Calculated properties

When a C atom (bonded to 3 F and C; C-F 1.33 to 1.37 Å, C-C 1.52 Å) of intact adsorbed hexafluoroacetylacetone (enol) on fluorine-terminated m-HfO₂(001) with a bridging F density of 7.6 nm⁻² (coverage 0.95 per nm²) is calculated with PBEsol ΔSCF on r2SCAN+rVV10 geometries (remark: not checked against measurements; one of several forms of this termination; the surface is metastable, as it has a lower form; at best metastable, as a reacted form is lower), the C 1s core-level shift with respect to the C atom of gaseous hexafluoroacetylacetone that is bonded to 3 F and C and lies 1.32, 1.34, 1.35 and 1.54 Å from its heavy neighbours is -1.15 eV.